Calculated properties

K5ClI4 (Immm) | PET-MAD-S 1.6 (machine-learned potential) | compression modulus 13 GPa
KLu2NbO6 (R3) | GGA-PBEsol | compression modulus 124 GPa
K4InI3Br2 (C2/m) | GGA-PBEsol | compression modulus 14 GPa
ScAgSSe (R3m, #160) | GGA-PBEsol | compression modulus 74 GPa
Sc6In2GaS3 (C2/m) | HSE06 hybrid DFT | compression modulus 84 GPa
ScZr2Mg (I-4m2, #119) | GGA-PBEsol | compression modulus 74 GPa
MoRu3Cu2 (P4/mmm) | PET-MAD-S 1.6 (machine-learned potential) | compression modulus 213 GPa
SrMgAu2Ge2 (P-3m1) | GGA-PBEsol | compression modulus 72 GPa